GGA-PBEsol predicts that antifluorite dirubidium selenide (under 0.5 GPa) has a conduction-band effective mass of 0.31 mₑ.